Simulation summary

formula	space group	system	theory	density of states within about 0.2 eV of the Fermi level [states/eV per atom]	energy relative to the unstrained cell [meV/atom]	mean in-plane stress, positive in tension [GPa]
BaCuSn3	I4mm	+1% biaxial strain in the (100) plane, other dimensions held	HSE	0.240	0.550	0.665